Simulation summary

Calculations on Mo8 Ti1 (I4/mmm) with r²SCAN yield a bulk modulus of 251 GPa. With PET-MAD-S 1.6 (machine-learned potential), we obtain for Ge1 N1 Sc1 Ti1 (P-3m1) a bulk modulus of 138 GPa. With PET-OMAD-S (machine-learned potential), we obtain for LaCuCdAs2 (P3m1) a bulk modulus of 55 GPa. Calculations on ScPd6Pb2 (P-62m) with r²SCAN yield a bulk modulus of 120 GPa.